Computed values

- OH-terminated α-cristobalite SiO$_{2}$(101) with 4.9 single Si-OH groups per nm², loss peak (mostly the O-H stretch of weakly hydrogen-bonded OH bonded to Si; the lower in wavenumber of 2 such) in the infrared difference spectrum (after less before, reacting groups only, field normal to the surface, 20 cm-1 line width) of the step O-H* + Si(nPr)(OMe)3 → O-Si(OMe)3* + C3H8, in-plane cell area of 1.6 nm²: r2SCAN+rVV10 (remark: such values missed their lab check in r2SCAN+rVV10; the product may have lower forms) band position (harmonic approximation) 3696 cm⁻¹